transition-state theory on r2SCAN+rVV10 run on clean TiN(100) surface, chlorotrimethylsilane adsorbed, at a gas pressure of 10 Pa, in a 1.16 nm² simulation cell (remark: not checked against measurements; its electronic state is in doubt) finished: log10 of the fractional coverage of physisorbed or chemisorbed intact molecules in equilibrium with the gas at 250 °C, not counting reactions = -6.0
transition-state theory on ωB97M-V//r2SCAN+rVV10 run on Si(100)-2×1:Cl, with a single Cl on every dimer atom, SnCl4 adsorbed, at a gas pressure of 10 Pa, in a 1.18 nm² simulation cell (remark: not checked against measurements) finished: log10 of the fractional coverage of physisorbed or chemisorbed intact molecules in equilibrium with the gas at 250 °C, not counting reactions = -9.4